First-principles data

At the r2SCAN+rVV10 level, the reaction MoO2Cl2 → MoO2Cl2* (in which the surface's O-Si bond parts) at a full inhibitor layer of (dimethylamino)trimethylsilane (bound by SiMe3(NMe2) → SiC3H9* + C2H6N*; 0.7 per nm²) on dehydrated amorphous SiO₂ with 1.4 free OH groups per nm² and strained, exposed Si atoms (surface cell area 1.45 nm²) (remark: an unconfirmed saddle; one patch of a glass that a learned potential made; the slab has a lower form) shows a qB(reacting Si, TS) from Bader charge analysis of 3.34 e and a qB(reacting Mo, TS) from Bader charge analysis of 2.54 e.